At the r²SCAN+rVV10 level, a freestanding (100)-oriented monoclinic HfO2 (P21/c) thin film with a thickness of 4 cation layers (bare) (remark: not checked against measurements) shows a mean bond length in cation plane 1 from each surface, averaged over both sides of 2.073 Å and a mean bond length in cation plane 2 from each surface, averaged over both sides of 2.121 Å.
At the r²SCAN+rVV10 level, an unsupported (111) nanosheet comprising 5 cationic layers of orthorhombic Pca21-ZrO2 (polar axis c, with 1 NH3 taken up on each face per 46 Å² cell) (remark: not checked against measurements) shows a bond length averaged over cation layer 1 counting inward from the face toward which the polarization points of 2.124 Å, a bond length averaged over cation layer 2 counting inward from the face toward which the polarization points of 2.138 Å, a bond length averaged over cation layer 3 counting inward from the face toward which the polarization points of 2.137 Å, a bond length averaged over cation layer 4 counting inward from the face toward which the polarization points of 2.139 Å and a bond length averaged over cation layer 5 counting inward from the face toward which the polarization points of 2.137 Å.
According to r²SCAN+rVV10, an unsupported (100) nanosheet comprising 4 cationic layers of orthorhombic Pca21-Hf0.5Zr0.5O2 (polar axis c, Hf and Zr in alternate planes, with 2 H2O taken up on each face per 26 Å² cell) (remark: not checked against measurements) has a bond length averaged over cation layer 1 counting inward from the face toward which the polarization points of 2.138 Å, a bond length averaged over cation layer 2 counting inward from the face toward which the polarization points of 2.139 Å, a bond length averaged over cation layer 3 counting inward from the face toward which the polarization points of 2.137 Å and a bond length averaged over cation layer 4 counting inward from the face toward which the polarization points of 2.133 Å.
According to r²SCAN+rVV10, a free-standing (001) film of 6 cation layers cut from anatase (I41/amd) TiO2 (2×2 cell, with 1 NH3 taken up on each face per 57 Å² cell) (remark: not checked against measurements) has a mean bond length in cation plane 1 from each surface, averaged over both sides of 1.866 Å, a mean bond length in cation plane 2 from each surface, averaged over both sides of 1.942 Å and a mean bond length in cation plane 3 from each surface, averaged over both sides of 1.946 Å.